We ran r2SCAN+U shifted to the HSE06 gap on Ta2VO6 (space group P-31m) and found that its refractive index perpendicular to the c axis at 589 nm is 2.50 and its refractive index n_c at 589 nm is 2.31.

When C18H10FeN6Ni (space group Pnnm, orthorhombic) is calculated with r2SCAN+rVV10 shifted to the HSE06 gap, the refractive index along the a axis at 589 nm is 2.12, the refractive index along the b axis at 589 nm is 2.02 and the refractive index n_c at 589 nm is 1.81.

When SrZn2MnF8 (space group I-4) is calculated with r2SCAN+U shifted to the HSE06 gap, the refractive index perpendicular to the c axis at 589 nm is 1.52 and the refractive index n_c at 589 nm is 1.51.

We ran r2SCAN+rVV10 shifted to the HSE06 gap on CsCrSnSe4 (cesium chromium tin selenide) (space group Pm, monoclinic) and found that its refractive index along c* at a wavelength of 589 nm is 2.68, its refractive index along the b axis at 589 nm is 3.09 and its refractive index along the a axis at 589 nm is 3.11.

We ran r2SCAN+rVV10 shifted to the HSE06 gap on TlCeZnTe3 (thallium cerium zinc telluride) (space group Cmcm, orthorhombic) and found that its refractive index along the a axis at 589 nm is 3.03, its refractive index along the b axis at 589 nm is 2.89 and its refractive index n_c at 589 nm is 2.91.

When Ba2NF (space group R-3m) is calculated with r2SCAN shifted to the HSE06 gap, the refractive index perpendicular to the c axis at 589 nm is 2.47 and the refractive index n_c at 589 nm is 2.37.

When MgGa2Te4 (magnesium gallium telluride) (space group I-42m, tetragonal) is calculated with r2SCAN+rVV10 shifted to the HSE06 gap, the refractive index perpendicular to the c axis at 589 nm is 3.21 and the refractive index n_c at 589 nm is 3.23.

When C22H18CuLu2N2O18 (space group P-1) is calculated with r2SCAN+rVV10 shifted to the HSE06 gap, the n (λ = 589 nm, E at 36° to c) is 1.60, the refractive index n at 24° from [010] (λ = 589 nm) is 1.74 and the n(589 nm) at 54° from the a axis is 1.79.

We ran r2SCAN+rVV10 shifted to the HSE06 gap on KAsBr4 (space group C2/c, monoclinic) and found that its refractive index along the b axis at 589 nm is 2.20, its n(589 nm) at 3° from the a axis is 2.22 and its n (λ = 589 nm, E nearly ⊥ ab) is 2.36.

We ran r2SCAN+U shifted to the HSE06 gap on AgCoScCl6 (space group P-31c) and found that its refractive index perpendicular to the c axis at 589 nm is 1.95 and its refractive index n_c at 589 nm is 1.93.

We ran r2SCAN shifted to the HSE06 gap on YAgSeS (space group R-3m) and found that its refractive index perpendicular to the c axis at 589 nm is 2.91 and its refractive index n_c at 589 nm is 2.95.

When Bi2MgTiO6 (space group P4mm) is calculated with r2SCAN shifted to the HSE06 gap + spin-orbit coupling, the refractive index perpendicular to the c axis at 589 nm is 2.66 and the refractive index n_c at 589 nm is 2.37.